crystal; symmetry; system; functional; remark; result
Y2Pd2Ge; Immm; -; r²SCAN; -; "density of states within about 0.2 eV of the Fermi energy 0.549 states/eV per atom; polarization-averaged intraband plasma energy 3.473 eV; direction-averaged resistivity scaling figure of merit (ρ0λ) 19.31 10⁻¹⁶ Ω m²"
CuZn2Al; I-4m2; -; r2SCAN+SOC; -; "density of states within about 0.2 eV of the Fermi energy 0.302 states/eV per atom; mean Fermi speed 11.19 10⁵ m/s"
rutile MoO2; -; -; GGA-PBEsol; -; "density of states within about 0.2 eV of the Fermi energy 0.545 states/eV per atom; spin polarization near the Fermi level 36.40 %; largest atomic spin magnetic moment 1.198 Bohr magnetons"
TiWNiAl; F-43m; -; SCAN; -; "density of states within about 0.2 eV of the Fermi energy 1.199 states/eV per atom; mean Fermi speed 2.303 10⁵ m/s"
Co4HfNbSi4; Cmmm; under uniaxial strain of +0.8% in the [100] direction; HSE; -; "density of states within about 0.2 eV of the Fermi energy 0.302 states/eV per atom; strain energy per atom 0.974 meV atom⁻¹; longitudinal stress in uniaxial tension (+) or compression (−) 2.982 GPa"
PtNi5; P-6m2; biaxially strained by -1.5% in the (0001) plane; MS-B86bl; -; "density of states within about 0.2 eV of the Fermi energy 1.088 states/eV per atom; spin polarization near the Fermi level -69.01 %; largest atomic spin magnetic moment 0.863 Bohr magnetons; strain energy per atom 3.338 meV atom⁻¹; average in-plane stress (tensile positive) -5.353 GPa"
Hf3Te2; I4/mmm; biaxially strained by +1.5% in the (001) plane, cell otherwise fixed; r²SCAN; -; density of states within about 0.2 eV of the Fermi energy 0.474 states/eV per atom
Zr2B; R3m; -; MS-B86bl; -; density of states within about 0.2 eV of the Fermi energy 0.709 states/eV per atom
ZnZrIrNi; F-43m; -; BLYP+SOC; -; density of states within about 0.2 eV of the Fermi energy 0.655 states/eV per atom
LaGe2Al2; I4/mmm; -; PBEsol+SOC; -; density of states within about 0.2 eV of the Fermi energy 0.423 states/eV per atom
MoPt2-type WPt2; -; biaxially strained by +3% in the (001) plane, cell otherwise fixed; OFR2; -; "density of states within about 0.2 eV of the Fermi energy 0.592 states/eV per atom; mean Fermi speed 5.264 10⁵ m/s; strain energy per atom 57.97 meV atom⁻¹; average in-plane stress (tensile positive) 19.12 GPa"
Hf2In2N; R-3m; P = 12 GPa; GGA-PBEsol; -; density of states within about 0.2 eV of the Fermi energy 0.358 states/eV per atom
Ca4CoCuAg2N2; I4/mmm; -; optB88-vdW+SOC; -; "density of states within about 0.2 eV of the Fermi energy 0.488 states/eV per atom; largest atomic spin magnetic moment 1.243 Bohr magnetons; largest absolute orbital contribution to an atom's magnetic moment 0.052 Bohr magnetons"
B8 AlP; -; -; HSE; -; density of states within about 0.2 eV of the Fermi energy 0.101 states/eV per atom
HfZrCGe; P-6m2; -; HSE12s; -; density of states within about 0.2 eV of the Fermi energy 0.277 states/eV per atom
MgRh2B2; I4/mmm; keeping the MgCo2B2 lattice; HSE; -; density of states within about 0.2 eV of the Fermi energy 0.147 states/eV per atom
PdIn2; I4/mcm; -; vdW-DF3-opt2; doubtful; density of states within about 0.2 eV of the Fermi energy 0.387 states/eV per atom
Ga4AlN4As; Imm2; -; HSE; -; density of states within about 0.2 eV of the Fermi energy 0.046 states/eV per atom
ordered W0.75Mo0.25C; Pmm2; -; BEEF-vdW; -; density of states within about 0.2 eV of the Fermi energy 0.172 states/eV per atom
LaRhPdAu; Pmmm; -; GGA-PBEsol; -; "density of states within about 0.2 eV of the Fermi energy 0.430 states/eV per atom; mean Fermi speed 4.999 10⁵ m/s; VRH shear modulus G 51.98 GPa; E_VRH 138.5 GPa; polarization-averaged intraband plasma energy 4.463 eV; direction-averaged resistivity scaling figure of merit (ρ0λ) 15.25 10⁻¹⁶ Ω m²"
Hf2Ti2O; P4/mmm; +2% strain along [110], no Poisson relaxation; PBEsol+U; -; "density of states within about 0.2 eV of the Fermi energy 0.721 states/eV per atom; strain energy per atom 4.910 meV atom⁻¹; longitudinal stress in uniaxial tension (+) or compression (−) 4.925 GPa"
La2Rh4NiPdB2; I4/mmm; +1.5% uniaxial strain along [001]; HSE; -; "density of states within about 0.2 eV of the Fermi energy 0.124 states/eV per atom; strain energy per atom 2.233 meV atom⁻¹; longitudinal stress in uniaxial tension (+) or compression (−) 3.156 GPa"
LaYAuPd; F-43m; -; GGA-PBEsol; -; "density of states within about 0.2 eV of the Fermi energy 0.813 states/eV per atom; mean Fermi speed 4.519 10⁵ m/s; VRH shear modulus G 14.99 GPa; E_VRH 42.47 GPa; stiffness matrix element C11 109.9 GPa; stiffness matrix element C12 72.82 GPa"
PdCu2Sn2; P-6m2; -; HSE; -; density of states within about 0.2 eV of the Fermi energy 0.213 states/eV per atom